{"formula": "A-La2O3", "case": "substitutional cobalt impurity at the lanthanum site (Co_La), charge -2, spin 1, about C1 symmetry, nucleus: La with 7 O at 2.38 to 2.76 Å, 4.78 Å from the atom with the most spin", "xc": "DD-PBE0 on HSE06 geometries", "remark": "hardly checked against measurements for such a metal; the isotropic part lacks core polarization", "¹³⁹La isotropic hyperfine coupling constant [MHz]": 4.79, "axial component T of the ¹³⁹La A-tensor (A∥ = a_iso + 2T) [MHz]": 0.73}